First-principles data

Formula, Space group, Case, Method, Result
Hg₃SnSe₂Te₂, "P4/mmm, tetragonal", -, mBEEF, density of states within about 0.2 eV of the Fermi level 0.395 states/eV per atom
TiVCr, "Imma, orthorhombic", -, HSEsol, density of states within about 0.2 eV of the Fermi level 0.575 states/eV per atom
NbCo₄Al₃, "I4/mmm, tetragonal", -, r²SCAN, density of states within about 0.2 eV of the Fermi level 0.280 states/eV per atom; spin polarisation near the Fermi level 48.50 %; largest spin moment on one atom 0.755 μB
Pd₃Ag₂, "P4/mmm, tetragonal", -1% biaxial strain in the (001) plane, HSE, "density of states within about 0.2 eV of the Fermi level 0.427 states/eV per atom; energy relative to the unstrained cell 1.376 meV/atom; mean in-plane stress, positive in tension -1.613 GPa"
Sc₄FeZn₃, "P4/mmm, tetragonal", -, GGA-PBEsol, density of states within about 0.2 eV of the Fermi level 0.779 states/eV per atom; shear modulus (Hill average) 46.36 GPa; Young's modulus (Hill average) 119.2 GPa; elastic constant C11 148.4 GPa; elastic constant C12 59.02 GPa; elastic constant C13 75.24 GPa
Mo₂As₃, "C2/m, monoclinic", +0.8% biaxial strain in the (001) plane, DFT-LDA, density of states within about 0.2 eV of the Fermi level 0.429 states/eV per atom
Mn₆NiAl, "Pm-3, cubic", -, LDA+SOC, "density of states within about 0.2 eV of the Fermi level 1.939 states/eV per atom; largest spin moment on one atom 2.268 μB; largest orbital moment on one atom, in size 0.049 μB"
Zr₄FeNi, "I422, tetragonal", -, r²SCAN, density of states within about 0.2 eV of the Fermi level 1.082 states/eV per atom; shear modulus (Hill average) 25.77 GPa; Young's modulus (Hill average) 72.14 GPa; elastic constant C11 165.6 GPa; elastic constant C12 150.1 GPa; elastic constant C13 75.17 GPa